Simulation summary

Calculations on Ca2TlIO6 (R3) with MACE-MPA-0 (machine-learned potential) yield a volume of 16.0 Å³ per atom.
Calculations on In3GaSe2S2 (R3m) (at 6 GPa) with PET-OMat-S+D3(BJ) (machine-learned potential) yield a volume of 23.2 Å³ per atom.
Calculations on chalcopyrite MgGeSb2 with DFT-PBEsol yield a volume of 31.1 Å³ per atom.
Calculations on Hg3MgS2Te2 (R3m) with DFT-PBEsol yield a volume of 29.4 Å³ per atom.
Calculations on TiSiC2 (P3m1) with WC yield a volume of 11.6 Å³ per atom.
With DFT (LDA), we obtain for SnHgCs2S4 (C2) a volume of 29.9 Å³ per atom.
With SevenNet-0 (machine-learned potential), we obtain for GaSnO2 (R-3m) a volume of 13.9 Å³ per atom.
Calculations on Sc3ZnAl2 (P4/mmm) (+3% biaxial strain in the (110) plane) with MACE-MPA-0 (machine-learned potential) yield a volume of 20.1 Å³ per atom.